Calculated properties

When Y₄As₃Te (P6₃/mmc) is calculated with r2SCAN+rVV10, the colour parameter L* is 63, the a* (CIELAB colour) is -2, the color parameter b* is -6 and the CIELAB chroma C* is 6.
When MoSe₄Br (P-1) is calculated with r2SCAN+rVV10, the effective mass of holes at 13° to the b-axis is 1.1 m_e, the mh* at 13° from [10−1] is 1.7 m_e and the mh* at 22° from [101] is 3.3 m_e.
When NaTaBr6 (R-3) is calculated with r2SCAN+rVV10, the Bader volume averaged over Na sites is 9.7 Å^3, the Bader volume averaged over Ta sites is 12.1 Å^3 and the Bader volume averaged over Br sites is 36.1 Å^3.
We ran r²SCAN on Ga₄Ag₄Mg₃ (C2/m) and found that its silver 4d density of states at the Fermi energy per eV per silver atom is 0.061, its gallium 4s density of states at the Fermi energy per eV per gallium atom is 0.071 and its gallium 4p density of states at the Fermi energy per eV per gallium atom is 0.50.
When Bi₂SrLi₄ (R-3m) is calculated with r2SCAN shifted to the HSE06 gap, the long-wavelength limit of the optical refractive index n∞ is 3.10, the optical dielectric constant is 9.59, the optical constant n at 589 nm is 4.20, the long-wavelength refractive-index anisotropy is 0.068, the birefringence at 589 nm is 0.279 and the optical absorption edge at 1 μm⁻¹ (direct transitions only) is 1.51 eV.
When MnSr₆N₅ (P6₃/mcm) is calculated with r²SCAN, the bulk/shear modulus ratio is 2.07, the longitudinal sound velocity is 5.05 km s⁻¹, the transverse speed of sound is 2.74 km s⁻¹, the average sound velocity is 3.06 km s⁻¹, the T_Debye is 332 K and the amorphous limit of the lattice thermal conductivity is 0.78 W/(m·K).
When BaHfF6 (Cmme) is calculated with r²SCAN, the main component Vzz of the EFG tensor at Ba is 9.55 ×10²¹ V/m², the EFG asymmetry parameter η at the Ba site is 0.80, the Ba quadrupolar coupling constant CQ (absolute value) is 54.5 MHz, the maximum barium nuclear quadrupole resonance (NQR) frequency is 30.0 MHz, the main component Vzz of the EFG tensor at Hf is 20.5 ×10²¹ V/m² and the EFG asymmetry parameter η at the Hf site is 0.51.
We ran r2SCAN+U+rVV10 on Cu(H3PO4)2(H2PO4)2 (P-1) and found that its distance between the nearest hydrogen and oxygen atoms is 0.98 Å, its distance between the nearest phosphorus and oxygen atoms is 1.51 Å and its distance between the nearest copper and oxygen atoms is 1.94 Å.
When Ag₃FrO₂ (P-3m1) is calculated with r2SCAN+rVV10, the energy above the ground-state hull is 73 meV per atom, the density is 6.67 g/cm3 and the energy of formation including the spin-orbit interaction is -0.437 eV per atom.
We ran r2SCAN+rVV10 on Tl3RhCl7 (Cm) and found that its Bader volume averaged over Tl sites is 28.6 Å^3, its Bader volume averaged over Rh sites is 13.0 Å^3 and its Bader volume averaged over Cl sites is 27.9 Å^3.
We ran r2SCAN+rVV10 on CePb₂Rb₃S₆ (C2/m) and found that its main component Vzz of the EFG tensor at Pb is 1.61 ×10²¹ V/m² and its EFG asymmetry parameter η at the Pb site is 0.51.
We ran r2SCAN+U on PuU₂Ba₃O₉ (Cm) and found that its energy above the ground-state hull is 29 meV per atom and its density is 8.12 g/cm3.
We ran r²SCAN on Zn₂Au₂Rh (Cmmm) (remark: elastically unstable) and found that its second-order elastic constant C11 is 184 GPa, its second-order elastic constant C12 is 142 GPa, its second-order elastic constant C13 is 130 GPa, its second-order elastic constant C22 is 225 GPa, its second-order elastic constant C23 is 121 GPa and its second-order elastic constant C33 is 148 GPa.
We ran r2SCAN+rVV10 on C₁₂H₃₂Cl₂CuN₄O₈ (P-1) and found that its second-order elastic constant C24 is -3.0 GPa, its second-order elastic constant C25 is 0.1 GPa, its second-order elastic constant C26 is -2.1 GPa, its second-order elastic constant C34 is 3.0 GPa, its second-order elastic constant C35 is -3.7 GPa and its second-order elastic constant C36 is -0.6 GPa.
We ran r²SCAN on CrMgB₄ (Pbam) and found that its net magnetic moment μ is 0.00 μ_B/atom.
We ran r2SCAN+U on MoVSr₂O₆ (P2/m) and found that its Bader volume averaged over Sr sites is 15.7 Å^3, its Bader volume averaged over V sites is 7.4 Å^3, its Bader volume averaged over Mo sites is 9.1 Å^3 and its Bader volume averaged over O sites is 12.4 Å^3.
We ran r²SCAN on IrRhSe₆ (P-1) and found that its total DOS at the Fermi energy calculated with SOC is 0.014 per eV per atom.
When CH7N9 (P21/c) is calculated with r2SCAN+rVV10 shifted to the HSE06 gap, the long-wavelength limit of the optical refractive index n∞ is 1.63, the optical dielectric constant is 2.65, the optical constant n at 589 nm is 1.64, the long-wavelength refractive-index anisotropy is 0.272, the birefringence at 589 nm is 0.284 and the Vd is 51.
We ran HSE06 on Cs2SbCl6 (I41/amd) and found that its computed direct gap Eg^dir is 0.29 eV, its computed band gap with SOC is 0.16 eV and its computed smallest direct gap including spin–orbit coupling (SOC) is 0.29 eV.
When Mo₂KSbO₈ (P-1) is calculated with r2SCAN shifted to the HSE06 gap, the long-wavelength limit of the optical refractive index n∞ is 2.10, the optical dielectric constant is 4.40, the optical constant n at 589 nm is 2.18, the long-wavelength refractive-index anisotropy is 0.198, the birefringence at 589 nm is 0.247 and the Vd is 17.
We ran r²SCAN on InMg₃Ba₂Ge₄ (P-4m2) and found that its mean net atomic charge of Ba from Bader analysis is 1.23 e, its mean net atomic charge of Mg from Bader analysis is 1.50 e, its mean net atomic charge of In from Bader analysis is 0.11 e and its mean net atomic charge of Ge from Bader analysis is -1.77 e.
We ran r2SCAN + spin-orbit coupling on Ga₈Co₄Ca (I4/mmm) and found that its mL(Co) with spins along the c direction is 0.060 Bohr magnetons and its Co orbital magnetic moment (spin quantization axis along a) is 0.060 Bohr magnetons.
We ran r²SCAN on GaZr₄C₂ (Cmcm) and found that its σ_abs/V for a small spherical nanoparticle in water at λ = 400–700 nm is 13 μm²/μm³ and its σ_abs/V for a small spherical nanoparticle in water at λ = 700–1350 nm is 7.1 μm²/μm³.
We ran r2SCAN+rVV10 on GaCsS₂-mC16 (C2/c) and found that its second-order elastic constant C46 is -2.7 GPa.
We ran r2SCAN shifted to the HSE06 gap on suolunite (Ca₂Si₂O₅(OH)₂·H₂O) (Fdd2) and found that its optical absorption edge at 1 μm⁻¹ (direct transitions only) is 7.46 eV, its computed blueshift of the absorption onset from the bandgap is 0.39 eV, its optical absorption edge at 10 μm⁻¹ (direct transitions only) is 8.47 eV, its absorption coefficient at 589 nm from direct transitions is 0.00 per μm and its ideal solar cell efficiency for a 0.5 μm thick absorber with direct absorption only is 0.0 %.
When CsCO (I4/mmm) is calculated with r²SCAN, the mean net atomic charge of Cs from Bader analysis is 0.85 e, the mean net atomic charge of C from Bader analysis is 0.48 e and the mean net atomic charge of O from Bader analysis is -1.33 e.
When Co₄MnTa (F-43m) is calculated with r²SCAN, the intensity reflection coefficient at 450 nm is 55 %, the intensity reflection coefficient at 550 nm is 57 %, the intensity reflection coefficient at 633 nm is 61 % and the intensity reflection coefficient at 650 nm is 60 %.
We ran r²SCAN on PtCu3 (Pm-3m) and found that its second-order elastic constant C11 is 236 GPa, its second-order elastic constant C12 is 168 GPa and its second-order elastic constant C44 is 90.0 GPa.
We ran r²SCAN on IrRuMg₄La₂ (Amm2) and found that its hyperbolic window width is 0.00 eV and its average imaginary part of the interband relative permittivity (800–2500 nm) is 32.
When PuScCaO₆ (P-31c) is calculated with r2SCAN+U, the spontaneous magnetization is 0.093 T.
We ran r2SCAN+rVV10 on C₁₂H₁₇NO₄S (P2₁) and found that its distance between the nearest hydrogen and nitrogen atoms is 1.02 Å, its distance between the nearest hydrogen and oxygen atoms is 1.06 Å, its distance between the nearest carbon and hydrogen atoms is 1.08 Å, its distance between the nearest carbon and oxygen atoms is 1.23 Å, its distance between the nearest hydrogen and sulfur atoms is 1.35 Å and its dNN(C–C) is 1.39 Å.
When AlY₄Te (Pnma) is calculated with r²SCAN, the number of 5p electrons per tellurium atom in filled states is 4.5 and the occupied Te 5p band center relative to the Fermi level is -4.15 eV.